First-principles data

HSE06 predicts that interstitial Ag in GaAlSb2 (P-4m2) (an ordered alloy) (remark: the guest may have taken a host atom's site) has a shortest Ag–Ga bond length, q = -1 of 2.57 Å.